Computed values

RuCuAl (space group I4mm); r2SCAN+rVV10; E_form -0.19 eV per atom
Ag2GeS3 (space group Cmc21); DFT-LDA (remark: doubtful: it includes the strain energy of another functional's geometry); E_form -0.26 eV per atom; vs expt.: formation enthalpy -198 kJ/mol (298 K, EMF)
W2Rh (space group Fd-3m); rev-vdW-DF2; E_form 0.38 eV per atom
RbLiCdSeS (space group C2221); GGA-PBEsol; E_form -1.05 eV per atom
Au2SiSe3 (space group Cmc21); vdW-DF3-opt2 (remark: doubtful: it relaxed to a cell whose proportions differ from the given one's by over 8%); E_form -0.13 eV per atom
Hf2PtSe6 (space group R-3); MS-B86bl (remark: doubtful: it includes the strain energy of another functional's geometry); E_form -0.93 eV per atom
Cu3Te2 (space group P-3m1); PBEsol+D3(BJ); E_form 0.05 eV per atom
Cu6SnWSe4S4 (space group Imm2); GGA-PBEsol; E_form -0.35 eV per atom
SrCu2GeS2Se2 (space group C2); r²SCAN; E_form -0.86 eV per atom
ordered CdSiAs0.5Sb1.5 (space group C2); HSE; E_form -0.03 eV per atom
BaSrTiTe2Se2 (space group P21); optB88-vdW; E_form -1.56 eV per atom
MgHgZnCdTe4 (space group Cm); GGA-PBEsol; E_form -0.42 eV per atom
V3Au2 (space group I4/mmm); r²SCAN; E_form -0.10 eV per atom
RbCl (space group P63/mmc); GGA-PBEsol; E_form -1.96 eV per atom; vs expt.: RbCl (Fm-3m): formation enthalpy -435.4 kJ/mol (298 K)
Cd2Pb2P3Sb (space group C2); PET-OMat-S (machine-learned potential); E_form 0.10 eV per atom
LiICl2 (space group P63/mmc); r2SCAN+D3(BJ)-ATM; E_form -1.20 eV per atom
Al6WO12 (space group R-3); vdW-DF-cx (remark: doubtful: it includes the strain energy of another functional's geometry); E_form -2.91 eV per atom
B3Al2N3P2 (space group R3m); r²SCAN; E_form -0.44 eV per atom
Hf2ZrTa3Mn6 (space group Cmmm); optB86b-vdW (remark: doubtful: it includes the strain energy of another functional's geometry); E_form -0.24 eV per atom
YAgTe2 (space group P-421m); optB88-vdW; E_form -0.96 eV per atom
MgGeZn2SO3 (space group Pmm2); DFT-LDA; E_form -1.53 eV per atom
Pb2ZnSSe2 (space group Imm2); r²SCAN; E_form -0.67 eV per atom
LaYAuZn (space group F-43m); mBEEF; E_form -0.66 eV per atom
BaSr2La3N3O3 (space group Cm); GGA-PBEsol (remark: doubtful: it relaxed to a cell whose proportions differ from the given one's by over 8%); E_form -2.02 eV per atom
Ti4Cu3Hg (space group I4/mmm); r²SCAN; E_form 0.00 eV per atom
InPO4 (space group F-43m); HSE; E_form -2.00 eV per atom
BaPdAgZn (space group R3m); WC; E_form -0.39 eV per atom
Zn5In2S8 (space group I-4m2); PBEsol+D3(BJ) (remark: doubtful: it includes the strain energy of another functional's geometry); E_form -0.77 eV per atom
NaZnCl3 (space group R-3); DFT-LDA; E_form -1.65 eV per atom
TiNbMo2 (space group Fm-3m); SCAN (remark: doubtful: it includes the strain energy of another functional's geometry); E_form -0.09 eV per atom
La3NAs2 (space group Immm); HSE; E_form -1.48 eV per atom
TaPt5 (space group C2/m); GGA-PBEsol; E_form -0.54 eV per atom